Simulation summary

- K in Im-3m, (001) surface, 10.4 Å film: AM05 γ<sub>surf</sub> 0.1 J/m2; vs observed: K (bcc, Im-3m): mean surface energy 0.149 J/m²
- In2AlP2As in P3m1, (11-20) surface, 6.1 Å film: RPBE (remark: doubtful: it includes the strain energy of another functional's geometry) γ<sub>surf</sub> 0.5 J/m2
- monoclinic SiO<sub>2</sub> (010) in No. 9, 4.4 Å thick: Tersoff (force field) γ<sub>surf</sub> 2.1 J/m2; vs observed: SiO2 (phase not stated): mean surface energy 0.2577 J/m² (powder, filler surface in air, sum of dispersion and polar components, gravimetric wetting measurement)
- trigonal Zr<sub>3</sub>CN<sub>2</sub> (10-10) in No. 164, 5.6 Å thick: DFT (LDA) (remark: doubtful: it includes the strain energy of another functional's geometry) γ<sub>surf</sub> 3.3 J/m2
- tetragonal VS<sub>2</sub> (100) in No. 136, 17.0 Å thick: SevenNet-l3i5 (machine-learned potential) γ<sub>surf</sub> 0.0 J/m2
- tetragonal VHfSi (100) in No. 129, 3.6 Å thick: DFT-r2SCAN γ<sub>surf</sub> 2.7 J/m2
- cubic AlPdLi<sub>2</sub> (110) in No. 216, 4.3 Å thick: PET-OMat-S (machine-learned potential) γ<sub>surf</sub> 0.8 J/m2
- orthorhombic CoB (100) in No. 62, 7.6 Å thick: DFT (LDA) (remark: doubtful: it includes the strain energy of another functional's geometry) γ<sub>surf</sub> 4.0 J/m2
- hexagonal WHfN<sub>2</sub> (11-20) in No. 187, 7.4 Å thick: DFT-PBEsol (remark: doubtful: it includes the strain energy of another functional's geometry) γ<sub>surf</sub> 2.8 J/m2
- hexagonal AlTi (11-20) in No. 187, 7.2 Å thick: DFT-PBE γ<sub>surf</sub> 1.5 J/m2
- rhombohedral CuAl (11-20) in No. 166, 7.0 Å thick: vdW-DF γ<sub>surf</sub> 1.0 J/m2
- wurtzite ZnO (10-10) in No. 186, 5.6 Å thick: Tersoff (force field) γ<sub>surf</sub> 0.6 J/m2
- rhombohedral LaCsNF (11-20) in No. 160, 7.7 Å thick: DFT-PBE γ<sub>surf</sub> 0.5 J/m2
- rock-salt TiN in Fm-3m, (110) surface, 17.8 Å film: DFT-r2SCAN γ<sub>surf</sub> 3.0 J/m2
- trigonal GaIn<sub>2</sub>P<sub>2</sub>As (11-20) in No. 156, 8.2 Å thick: DFT-PBE (remark: doubtful: it includes the strain energy of another functional's geometry) γ<sub>surf</sub> 0.5 J/m2
- CdZnTe2 in Cm, (010) surface, 11.1 Å film: DFT-r2SCAN γ<sub>surf</sub> 0.3 J/m2
- hexagonal Ru<sub>3</sub>Re (0001) in No. 194, 6.5 Å thick: DFT-r2SCAN (remark: doubtful: it includes the strain energy of another functional's geometry) γ<sub>surf</sub> 2.8 J/m2
- γ-CuCl (110), 9.6 Å thick: DFT-PBE (remark: doubtful: the cells may differ in a second way, such as a distortion that only some of them made, so their differences needn't come from the stated change) γ<sub>surf</sub> 0.0 J/m2
- wurtzite ZnSe (10-10) in No. 186, 14.0 Å thick: DFT-PBEsol (remark: doubtful: it includes the strain energy of another functional's geometry) γ<sub>surf</sub> 0.4 J/m2; vs observed: ZnSe (F-43m): surface energy 0.6 J/m² ((110) face, fracture energy, fracture experiments)
- ω-Zr (0001), 5.2 Å thick: PET-MAD-S 1.6 (machine-learned potential) γ<sub>surf</sub> 2.3 J/m2; vs observed: Zr (α (hcp), P63/mmc): mean surface energy 1.9 J/m²
- tetragonal HgK<sub>2</sub>O<sub>2</sub> (110) in No. 139, 8.3 Å thick: BLYP γ<sub>surf</sub> 0.3 J/m2
- hexagonal CuCaP (11-20) in No. 194, 6.1 Å thick: SevenNet-l3i5 (machine-learned potential) γ<sub>surf</sub> 1.0 J/m2
- rhombohedral SnCdO<sub>3</sub> (0001), 14.8 Å thick: MACE-MPA-0 (machine-learned potential) γ<sub>surf</sub> 0.6 J/m2
- HgZnTe2 in P3m1, (11-20) surface, 8.9 Å film: DFT-PBEsol γ<sub>surf</sub> 0.2 J/m2